bare Ir(111), N atom (in C6H18N3Si; bonded to 2 C and Si) of reacted SiH(NMe2)3 (split into C6H18N3Si (on Ir) and H (on Ir)), coverage 0.98 per nm² by PBEsol ΔSCF on r2SCAN+rVV10 geometries (remark: not checked against measurements; other products may be lower; the hole is probably overscreened in this small cell) -> N 1s core-level shift relative to N bonded to 2 C and Si in gas-phase SiH(NMe2)3, with the work function of the adsorbate-free surface added 0.34 eV
4H-CSi, Mn at an interstitial site (Mnᵢ), 4H polytype, charge +1, no free-carrier scattering, 1e20 defects/cm³, averaged over directions by HSE06 (partly with r2SCAN force constants) + T-matrix and Boltzmann transport (remark: the same calculation in r2SCAN missed its lab check on dopants that give free carriers; the defect's scattering is probably a little low) -> lattice thermal conductivity reduction at 300 K 50 %, Δ(1/κ) at 300 K 2.1 m K/kW
bare Cu(111), reaction Hf(OtBu)4 → C16H35HfO4* + H* (by C-H scission; Hf(OtBu)4 = tetrakis(tert-butoxo)hafnium) at a full inhibitor layer of 3-hexyne (bound by hexyne → C6H9* + ½ H2; 2.7 per nm²), less one molecule per cell,, 1.48 nm² cell by optB88-vdW//r2SCAN+rVV10 (remark: not checked against measurements; the inhibitors move aside, over an unknown barrier) -> ETS relative to the separated reactants 0.67 eV, activation energy from the adsorbed state 2.04 eV, ΔE‡ shift of the TS level by the inhibitor (inhibited − uninhibited, best site on each) 0.52 eV, reaction energy before product desorption, relative to the separated reactants -0.18 eV
gas-phase dissociation Sn(OH)(dmap) → Sn(OH) + dmap, dmap: 1-dimethylamino-2-propoxo by r2SCAN-D4//ωB97X-D3(BJ) (remark: not checked against measurements) -> BDE at 0 K 3.87 eV
beta-N₄Si₃, Mg–Hf complex (Mg_{Si}–Hf_{Si}), charge 0, C1 symmetry by DFT (r2SCAN) -> mean Mg–N distance (defect Mg to 3 N neighbours) 1.916 Å, total spin magnetic moment 0 Bohr magnetons
bare InP(110), reaction AsH2C(CH3)3(g) → AsHC(CH3)3* + H* (dissociative adsorption; AsHC(CH3)3 goes to the In atom and H to the P atom) at two top atoms that surface each other across a trough (bare In and bare P), 1.47 nm² cell by r2SCAN+rVV10 (remark: this method missed its lab check on barriers) -> energy barrier relative to the adsorbed reactants 0.41 eV, TS energy relative to isolated reactants -0.60 eV, reverse activation barrier Ea,r 0.24 eV
an isolated pair of neutral O and Cd atoms, lowest electronic state found, relative to the separate atoms by scalar-relativistic CCSD(T) (remark: not checked against measurements) -> pair interaction energy at an interatomic distance of 0.2 Å 7266.5 eV, pair interaction energy at an interatomic distance of 0.25 Å 4499.4 eV, pair interaction energy at an interatomic distance of 0.3 Å 2937.4 eV, pair interaction energy at an interatomic distance of 0.35 Å 2019.0 eV, pair interaction energy at an interatomic distance of 0.4 Å 1447.9 eV, pair interaction energy at an interatomic distance of 0.45 Å 1061.2 eV
Ti (P6₃/mmc), one fluorine atom captured by a single vacancy, F next to 5 Ti, including the vacancy's formation, F taken from HF with release of H2 by PBEsol on rescaled r2SCAN geometries (remark: not checked against measurements) -> E_sol (no ZPE) 0.82 eV, dissolution energy with r2SCAN zero-point correction 0.76 eV
SH⁻ + CH₂ fragmentation channel in DEA to gaseous CH₂SH, parent molecule: sulfanylmethyl radical by CCSD(T)//ωB97X-D3(BJ) (remark: not checked against measurements) -> thermochemical threshold Eth(0 K) 1.52 eV
S in place of one Rh atom in the top plane of the stepped Rh(211) surface by BEEF-vdW on rescaled rev-vdW-DF2 geometries (remark: the same calculation in rev-vdW-DF2 missed its lab check on pure metals) -> formation energy of substitutional S on the Rh site relative to H₂S(g) − H₂(g) and Rh(s) -1.58 eV
gaseous PFBr⁻, singlet, anion of: bromofluorophosphorus by ωB97X-D3(BJ) -> zero-point vibrational energy 0.077 eV
GaInO₄Zn (P2/m), vacancy–Ga complex (Vac_{In}–Ga_{Zn}), Ga and Zn ordered in rows, charge -2, on the In site with 6 O at 2.15 to 2.21 Å by DFT (r2SCAN) -> q_Bader(O) for one atom 1.2 Å from the defect center -1.28 e, q_Bader(Ga) for one atom 1.8 Å from the defect center 1.91 e, q_Bader(O) for one atom 2.0 Å from the defect center -1.30 e, q_Bader(O) averaged over 2 atoms 2.8 Å from the defect center -1.28 e, q_Bader(In) for one atom 2.9 Å from the defect center 1.94 e, q_Bader(O) averaged over 2 atoms 3.1 Å from the defect center -1.31 e
the aqueous cleavage of the Si-O bond of Si(CH3)(OH)2-OSiH3 (a cluster model of a low-k organosilicate) by water (helped by ethylenediamine), 3 further explicit waters, etchant at 1 mol/L, associative path by ωB97M-V/SMD//B3LYP-D4 (remark: this method missed its lab check) -> overall free-energy barrier ΔG‡ (25 °C, largest climb from the reactants or any earlier minimum) 61.2 kJ mol⁻¹, log10 k (Eyring, per bond, k in s⁻¹, 25 °C, 1 M etchant) 2.1, log10 k_Eyring (second order, per bond, k in L mol⁻¹ s⁻¹, dilute limit, 25 °C) 2.1
B₂H₆ on bare C-type (bixbyite) Y₂O₃(111), coverage 0.52 per nm², intact by r2SCAN+rVV10 (remark: not checked against measurements; at best metastable, as a reacted form is lower in r2SCAN+rVV10) -> adsorption energy, defined as E(adsorbate/surface) − E(surface) − E(free adsorbate) -0.67 eV
clean TiO₂-terminated (001) surface of tetragonal SrTiO₃, etch step *TiF + HF(g) → *TiF-F + H (on 1 O) (HF splitting its H-F bond; once the site has reacted with 1 HF), 1.21 nm² cell by transition-state theory on ωB97M-V//r2SCAN+rVV10 (remark: not checked against measurements; a barrierless path may exist; a higher saddle may lie on the way; a lower path may exist; a surface atom is also pulled from its site) -> log10 of the rate per vacant site in s⁻¹ for barrier crossing from the gas phase, 1 Torr and 250 °C -0.2, log10 of the rate per vacant site in s⁻¹ for barrier crossing from the gas phase, 1 Torr and 600 °C 0.7, log10 k_ads→TS (s⁻¹) at 25 °C, adsorbed state as reactant -7.1, log10 k_ads→TS (s⁻¹) at 250 °C, adsorbed state as reactant 1.4, log10 k_ads→TS (s⁻¹) at 600 °C, adsorbed state as reactant 5.9
amorphous In-Ga-Zn-O (In:Ga:Zn = 5:1:6), O atom (bonded to 2 In, 1 Ga and 1 Zn; 2.22 Å from the defect) at interstitial H (charge -1; as a hydroxyl; nearest metals Zn at 2.4 Å, Zn at 2.5 Å, In at 2.6 Å, In at 2.6 Å and In at 3.1 Å) by DFT (r2SCAN) (remark: such values missed their lab check; a learned potential made the glass; it may ionize in a larger cell; metals trap two of the electrons, and in HSE06 such forms are almost never as stable as charge +1; includes a lasting rearrangement of the glass) -> ¹⁷O C_Q 2.81 MHz, electric-field-gradient (EFG) asymmetry η 0.76